Computed values

r2SCAN run on hexagonal Ta5N6 [P63/mcm], isolated Pt solute atom finished: Pt solution energy E_sol = 3.12 eV, ΔH_sol(Pt) at saturation = 3.58 eV, V(cell with one Pt solute) − V(pristine cell) = 7.6 Å3